Formula  Space group  Theory  Calculated energy band gap [eV]
SrMgGaAl2  Imm2  DFT-LDA  0.00